Simulation summary

formula  space group  case  theory  remark  mean electron mass [electron masses]
WSTe  R3m  sheet, 1 layer  LDA  -  0.62
Li4MgZnCd2As4  No. 121  -  rVV10  -  0.05
SrScAgSeTe2  No. 63  -  r2SCAN  -  0.61
BeMg3S4  No. 121  -  PBEsol  -  0.44
SrThBr6  No. 51  sheet, 1-layer  HSE06+D3(BJ)  -  1.42
Cs2MgI4  I4/mmm  -  LDA  -  0.40
CuAgSb2S4  No. 31  -  r2SCAN  -  0.37
CsAlH2  No. 63  -  LDA  doubtful  0.28
Mg3Al2SiO8  No. 8  -  r2SCAN  -  0.38
RbHg2InTe4  No. 23  -  PBEsol  -  0.24
FrNbF6  No. 148  -  PBEsol  doubtful  6.71
SiBiTe3  No. 148  -  MS1  -  0.15